First-principles data

When Os_Si in 4H-silicon carbide (polytype 4H, quasicubic (k) Si lattice site, defect charge +1, total spin 1/2, point group ≈ Cs) is calculated with PBEsol on HSE06 geometries, the total carbon spin population is 0.27 electrons, the total osmium spin population is 0.55 electrons and the total silicon spin population is 0.18 electrons.
We ran r2SCAN on HSE06 geometries on Ni on C's site in C (space group Fd-3m) (charge -1, spin 3/2, about Td symmetry) and found that its total carbon spin population is 1.67 electrons and its total nickel spin population is 1.33 electrons.